We ran r2SCAN on r2SCAN+rVV10 geometries on a surface Zr atom (bonded to 7 O, and to N of the adsorbate; 1.1 Å below the adsorbate-free surface's top heavy atom) beside the adsorbed product of the step O-H* + O-Hf(C5H5)(NMe2)2* → (O)2Hf(C5H5)(NMe2)* + HNMe2 (earlier: HfCp(NMe2)3 binds at O-H and loses NMe2 as HNMe2) on hydroxyl-covered monoclinic ZrO2(-111) with a bridging OH density of 4.5 × 10¹⁴ cm⁻² (adsorption density 0.75 nm⁻²) (remark: the product may have lower forms) and found that its Zr Bader charge (ground state) is 2.67 e and its q_Bader(Zr) with the core hole (hole charge included) is 2.67 e. When a Zr atom (in Cl2HOZr; bonded to O and 2 Cl, and to 2 O of the surface) of the adsorbed product of the step O-ZrCl3* + H2O → O-ZrCl2(OH)* + HCl (earlier: ZrCl4 binds at O-H and loses Cl as HCl) on α-cristobalite SiO2 (101) with silanol number αOH = 4.9 nm⁻² (single silanols) (adsorption density 0.61 nm⁻²) is calculated with r2SCAN on r2SCAN+rVV10 geometries (remark: the product may have lower forms), the Zr Bader charge (ground state) is 2.54 e, the q_Bader(Zr) with the core hole (hole charge included) is 2.56 e and the Bader electron gain ΔN of the adsorbate in response to core ionization (overestimates the transferred charge) is 0.31. We ran r2SCAN on Zn on Hf's site in HfZrO4 [Pc] (polar orthorhombic phase, Hf and Zr in alternate (001) planes, charge -2) and found that its Bader charge of one Zr atom 3.6 Å from the defect center is 2.68 e.